According to BEEF-vdW, VAg3Au [Cmcm, no. 63] (remark: not the ground state; doubtful) has a heat of formation of 0.2 eV atom⁻¹.